DFT results

Calculations on Mg substituting for Pd in L12 PdCu3 [Pm-3m] (1 in 8) with LDA (remark: doubtful) yield an electronic DOS in a window of about ±0.4 eV centered on the Fermi energy of 0.317 states/eV per atom. Calculations on a substitutional iodine impurity at the chlorine site (I_Cl) in monoclinic TlHClBr [Cm, no. 8] (on 1 of 8 sublattice sites) with HSE yield a unit-cell parameter a of 8.959 Å, a lattice constant b of 5.203 Å, a unit-cell parameter c of 7.350 Å, a mean separation between the doped site and its nearest neighbour (NN) of 1.898 Å and a ΔV/V (per-atom volumes) of 1.095 %. With r²SCAN+SOC, we obtain for the (100) surface plane of tetragonal ordered Zr₀.₇₅Ti₀.₂₅N [I4/mmm, no. 139] (9.0 Å thick film) an electronic DOS in a window of about ±0.2 eV centered on the Fermi energy of 0.430 states/eV per atom. With GGA-PBEsol, we obtain for the (101) surface plane of tetragonal Pt-Zn-Ga compound Pt₅Zn₄Ga [P4/mmm, no. 123] (11.2 Å thick film) an electronic DOS in a window of about ±0.2 eV centered on the Fermi energy of 0.316 states/eV per atom. With GGA-PBEsol, we obtain for the (010) surface plane of monoclinic Ru-Co-Ni compound Ru₂Co₃Ni₂ [Cm, no. 8] (5.3 Å thick film) a surface energy γ of 3.1 J/m². Calculations on tetragonal niobium molybdenum silicide (Nb₂MoSi) [P4₂/mmc, no. 131] with r²SCAN yield a formation energy per atom of -0.4 eV atom⁻¹. With PET-MAD-S 1.6 (machine-learned potential), we obtain for neutral niobium on the platinum site (Nb_Pt) in tetragonal Nb-W-Pt compound Nb₆WPt [I4/mmm, no. 139] (vs. pure elements, 32 atoms/cell) an E_form of 0.9 eV. With GGA-PBEsol, we obtain for the neutral oxygen vacancy (V_O) (next to 1 Pb, 1 Ti and 1 Zr) in monoclinic ordered PbZr₀.₅Ti₀.₅O₃ [Cm, no. 8] (vs. pure elements, 40 atoms/cell) an E_form of 5.0 eV. Calculations on the (100) surface of EuFCl [P4/nmm] (10.1 Å film) with HSE yield a highest spin moment of any atom of 6.731 Bohr magnetons. With HSE, we obtain for Al substituting for Cd (next to 1 S, 2 Se and 1 Te) in Cd6SSe4Te [P1] (1 in 18) a theoretical widest band gap in the vicinity of the Fermi level of 1.415 eV and a theoretical E_LUMO − E_HOMO of 0.000 eV. With PET-OMat-S (machine-learned potential), we obtain for tetragonal MgTl₂SiSe₄ [I4̄2m, no. 121] a largest normal-mode wavenumber at the simulation cell's Brillouin-zone center of 398.1 cm⁻¹. With MS2, we obtain for tetragonal SiS₂ [P4₂/nmc, no. 137] a me* of 0.40 m_0. With r²SCAN, we obtain for a substitutional bromine impurity at the selenium site (Br_Se) in rhombohedral HgGa₄As₄Se [R3m, no. 160] (on 1 of 4 sublattice sites) a unit-cell parameter a of 4.063 Å, a unit-cell parameter c of 50.94 Å, an avg. dopant–NN distance (4 neighbors) of 2.901 Å and a ΔV/V (per-atom volumes) of 1.647 %. Calculations on Mg2Cd3S4Se [Imm2] with PET-OMat-S (machine-learned potential) yield an atomic volume of 26 Å³ per atom. Calculations on a (100) film of Fe4Pt2Pd2Ni (about 11 Å thick (on the ordered crystal's own axes)) with r²SCAN yield a net magnetic moment μ of 1.6 Bohr magnetons per atom. Calculations on a substitutional aluminum impurity at the lead site (Al_Pb) in cubic lead titanium niobium oxide (Pb₂TiNbO₆) [Fm3̄m, no. 225] (on 1 of 8 sublattice sites) with r²SCAN+SOC yield a substitution energy E_sub of 0.7 eV.